Within r²SCAN, Mg14FeBi (space group P-6m2, hexagonal) is found to have a magnetisation of 0.096 T and a spin polarisation at Fermi level of -8 %.
Within r²SCAN, Zr2CoZn3 (space group R-3m, rhombohedral) is found to have a magnetisation of 0.027 T and a spin polarisation at Fermi level of 1 %.
Within r²SCAN+U+rVV10, CuCr2O7·2H2O (space group P21/c) is found to have a magnetisation of 0.069 T.
Within r²SCAN, Y3MgFe8 (space group R3m, rhombohedral) is found to have a magnetisation of 0.99 T and a spin polarisation at Fermi level of -61 %.
Within r²SCAN, YMnGe3 (space group P63/mmc) is found to have a magnetisation of 0.38 T and a spin polarisation at Fermi level of 41 %.
Within r²SCAN+rVV10, Rb3CaPu2S6 (space group C2/m, monoclinic) is found to have a magnetisation of 0.31 T and a spin polarisation at Fermi level of 100 %.
Within r²SCAN, La2CoPt3As4 (space group P-4m2, tetragonal) is found to have a magnetisation of 0.091 T and a spin polarisation at Fermi level of 22 %.
Within r²SCAN, Mn3Fe9Co (space group P1, triclinic) is found to have a magnetisation of 2.13 T and a spin polarisation at Fermi level of -28 %.
Within r²SCAN+rVV10, Na2Ce2USe6 (space group C2/m, monoclinic) is found to have a magnetisation of 0.073 T.
Within r²SCAN, NiPt (space group R-3m, rhombohedral) is found to have a magnetisation of 0.50 T and a spin polarisation at Fermi level of -41 %. Experiment gives NiPt (disordered, Fm-3m) a saturation moment per atom of 0.25 μB (disordered, vibrating sample magnetometer).
Within r²SCAN, Ba6CuAu (space group P-31c, trigonal) is found to have a magnetisation of 0.014 T and a spin polarisation at Fermi level of 16 %.
Ba6ZnIn3 (space group P21/m) was studied in r²SCAN, where its magnetisation equals 0.016 T and its spin polarisation at Fermi level equals 18 %.
Within r²SCAN+U, VSb3(PO4)6 (space group P1) is found to have a magnetisation of 0.052 T.
Within r²SCAN, CrMn3 (space group P4/mmm, tetragonal) is found to have a magnetisation of 0.091 T and a spin polarisation at Fermi level of -3 %.
Within r²SCAN, Pd9PtAu2 (space group P4/mmm, tetragonal) is found to have a magnetisation of 0.18 T and a spin polarisation at Fermi level of -48 %.
AgGa4S7 (space group Pmn21, orthorhombic) was studied in r²SCAN+rVV10, where its magnetisation equals 0.040 T.
C14H12CuN6NiO2 (space group C2/c, monoclinic) was studied in r²SCAN+rVV10, where its magnetisation equals 0.032 T.
Na4FeAl3O8 (space group P1, triclinic) was studied in r²SCAN+U, where its magnetisation equals 0.29 T.
Ba3SrCa4 (space group Pmn21, orthorhombic) was studied in r²SCAN, where its magnetisation equals 0.001 T and its spin polarisation at Fermi level equals 45 %.
Y2Ni3B6 (space group Cmmm, orthorhombic) was studied in r²SCAN, where its magnetisation equals 0.058 T and its spin polarisation at Fermi level equals 17 %.
Cu2MnGaTe4 (space group I-42m, tetragonal) was studied in r²SCAN+rVV10, where its magnetisation equals 0.22 T and its spin polarisation at Fermi level equals 94 %.
Within r²SCAN+U, BaNpMoO6 (space group C2, monoclinic) is found to have a magnetisation of 0.23 T.
K3Ac2PuS6 (space group C2/m, monoclinic) was studied in r²SCAN+rVV10, where its magnetisation equals 0.17 T.
K2TlMnCl8 (space group P-1, triclinic) was studied in r²SCAN+U+rVV10, where its magnetisation equals 0.14 T.